[DFT (PBEsol)] TiHf2SiO8 (Cmm2): longest distance from O to its first shell of neighbours = 2.072 Å